## In2GaAlP4 (Pmm2)
r2SCAN meta-GGA results
lowest zone-center optical phonon frequency (negative if imaginary): 62.35 cm-1
lattice thermal conductivity (κ$_{xx}$ + κ$_{yy}$ + κ$_{zz}$)/3 at 300 K: 30.80 W/mK
directionally averaged lattice thermal conductivity at 300 K without isotope scattering: 31.19 W/mK

## GaP$_{3}$Sb$_{2}$ (R3)
HSE06 hybrid DFT results
lowest zone-center optical phonon frequency (negative if imaginary): -122.3 cm-1

## AuCuF6 (R-3)
DFT (PBEsol) results
lowest zone-center optical phonon frequency (negative if imaginary): 71.39 cm-1

## η-N$_{2}$Ti$_{3}$, P = 5 GPa
r2SCAN meta-GGA results
lowest zone-center optical phonon frequency (negative if imaginary): 159.1 cm-1

## PdGa2S4 (C2/m), on the lattice of FeGa2S4
r2SCAN+rVV10 results
lowest zone-center optical phonon frequency (negative if imaginary): 30.93 cm-1

## Cl$_{2}$Cs$_{2}$I$_{2}$Sn (I4/mmm), (100) biaxial strain, ε = +1.6%
r2SCAN meta-GGA results
lowest zone-center optical phonon frequency (negative if imaginary): -92.06 cm-1

## Al2Se5 (C2/m), -2% uniaxial strain along [010]
rVV10 results
lowest zone-center optical phonon frequency (negative if imaginary): 32.78 cm-1

## rhombohedral AlBiO$_{3}$
r2SCAN meta-GGA results
lowest zone-center optical phonon frequency (negative if imaginary): 76.86 cm-1
direction-averaged optical dielectric constant: 5.428
long-wavelength index of refraction (isotropic average): 2.330
double refraction (n$_{e}$ − n$_{o}$): -0.062

## Li2YBiTe4 (P2/m)
HSE06 hybrid DFT results
lowest zone-center optical phonon frequency (negative if imaginary): 30.78 cm-1

## InN$_{4}$ScY$_{2}$ (Cmmm), -2% [010] uniaxial strain
DFT (PBEsol) results
lowest zone-center optical phonon frequency (negative if imaginary): 74.87 cm-1

## CsTiO6I (P312)
DFT (PBEsol) results
lowest zone-center optical phonon frequency (negative if imaginary): 54.82 cm-1
direction-averaged optical dielectric constant: 3.641
long-wavelength index of refraction (isotropic average): 1.908
double refraction (n$_{e}$ − n$_{o}$): -0.393

## Al$_{2}$InN$_{3}$ (P$\bar{3}$m1), +3% [1$\bar{1}$00] uniaxial strain
r2SCAN meta-GGA results
lowest zone-center optical phonon frequency (negative if imaginary): 152.1 cm-1
lattice thermal conductivity (κ$_{xx}$ + κ$_{yy}$ + κ$_{zz}$)/3 at 300 K: 10.49 W/mK
κ$_{L}$ (⊥ c, 300 K): 10.85 W/mK
directionally averaged lattice thermal conductivity at 300 K without isotope scattering: 10.49 W/mK

## Lu$_{3}$O$_{7}$Ta (C222$_{1}$), lattice parameters set to La$_{3}$TaO$_{7}$ values
DFT (PBEsol) results
lowest zone-center optical phonon frequency (negative if imaginary): -84.89 cm-1

## AgAl$_{3}$PtRu (Amm2)
DFT (PBEsol) results
lowest zone-center optical phonon frequency (negative if imaginary): 45.91 cm-1
λ$_{ep}$: 0.604
electronic mean free path at T = 300 K: 3.535 nm

## CGaOSc (R$\bar{3}$m), lattice parameters set to ScAlCO values
r2SCAN meta-GGA results
lowest zone-center optical phonon frequency (negative if imaginary): 106.1 cm-1

## ordered ScSe$_{0.5}$Te$_{0.5}$ (R$\bar{3}$m)
DFT (PBEsol) results
lowest zone-center optical phonon frequency (negative if imaginary): 122.8 cm-1

## Hg$_{3}$MgS$_{2}$Te$_{2}$ (Amm2), lattice parameters set to CdHg$_{3}$S$_{2}$Te$_{2}$ values
r2SCAN meta-GGA results
lowest zone-center optical phonon frequency (negative if imaginary): 14.03 cm-1

## AsGaO$_{3}$ (R3m)
DFT (PBEsol) results
lowest zone-center optical phonon frequency (negative if imaginary): 187.8 cm-1
direction-averaged optical dielectric constant: 4.206
long-wavelength index of refraction (isotropic average): 2.051
double refraction (n$_{e}$ − n$_{o}$): -0.063

## FeRuScZr (F$\bar{4}$3m)
r2SCAN meta-GGA results
lowest zone-center optical phonon frequency (negative if imaginary): 188.8 cm-1

## CoNaO$_{2}$ (P4/nmm)
r2SCAN meta-GGA results
remark: not the ground state; doubtful: two programs disagree under PBEsol
lowest zone-center optical phonon frequency (negative if imaginary): 102.2 cm-1

## Hf$_{5}$Pt$_{3}$ (P$\bar{4}$m2), +3% [001] uniaxial strain, lateral dimensions fixed
DFT (PBEsol) results
lowest zone-center optical phonon frequency (negative if imaginary): 58.71 cm-1

## CoIr$_{5}$ (P4/mmm)
r2SCAN meta-GGA results
lowest zone-center optical phonon frequency (negative if imaginary): 81.22 cm-1

## Ba$_{2}$LaS$_{6}$Ta (R$\bar{3}$)
r2SCAN meta-GGA results
lowest zone-center optical phonon frequency (negative if imaginary): 41.04 cm-1
direction-averaged optical dielectric constant: 7.196
long-wavelength index of refraction (isotropic average): 2.683

## CdCuLa$_{2}$ (P4/mmm)
DFT (PBEsol) results
lowest zone-center optical phonon frequency (negative if imaginary): 73.88 cm-1

## N (P$\bar{1}$), P = 2 GPa
rVV10 results
remark: doubtful: the cell isn't fully relaxed
lowest zone-center optical phonon frequency (negative if imaginary): 95.80 cm-1

## GaSiTi (Cmcm), -0.8% [010] uniaxial strain
HSE06 hybrid DFT results
lowest zone-center optical phonon frequency (negative if imaginary): 109.1 cm-1

## CeO$_{4}$Sn (P4/mmm), (001) biaxial strain, ε = -1.5%
rev-vdW-DF2 results
lowest zone-center optical phonon frequency (negative if imaginary): -237.6 cm-1

## Al$_{3}$CoRu$_{2}$Ti$_{3}$ (P$\bar{6}$2m)
MACE-MPA-0 (machine-learned potential) results
lowest zone-center optical phonon frequency (negative if imaginary): 93.45 cm-1

## Ag$_{2}$BaCdZn (F222)
SevenNet-l3i5 (machine-learned potential) results
lowest zone-center optical phonon frequency (negative if imaginary): 38.31 cm-1

## CaSc$_{3}$ (P$\bar{6}$m2)
AM05 results
lowest zone-center optical phonon frequency (negative if imaginary): 51.70 cm-1

## Fe$_{2}$PSiY (I4mm)
SevenNet-l3i5 (machine-learned potential) results
lowest zone-center optical phonon frequency (negative if imaginary): 152.2 cm-1

## ordered Sr$_{0.5}$Ba$_{0.5}$Br (R$\bar{3}$m), lattice parameters set to SrCaBr$_{2}$ values
HSE06 hybrid DFT results
lowest zone-center optical phonon frequency (negative if imaginary): 20.67 cm-1